First-principles data

HSE06 run on Li₂PbO₂ (I4/mmm) finished: calculated min. direct gap = 2.75 eV, calculated band gap with SOC = 2.52 eV